{"formula": "AlH2Br on Mo(110)", "xc": "RPBE//rev-vdW-DF2", "remark": "the same calculation in rev-vdW-DF2 missed its lab check on binding energies; some starts fell apart, so it may be short-lived", "adsorption Gibbs free energy ΔG_ads(T, p) at T = 200 °C and p = 10 Pa, harmonic approximation [eV]": -1.31, "adsorption Gibbs free energy ΔG_ads(T, p) at T = 300 °C and p = 10 Pa, harmonic approximation [eV]": -1.05, "adsorption Gibbs free energy ΔG_ads(T, p) at T = 400 °C and p = 10 Pa, harmonic approximation [eV]": -0.80}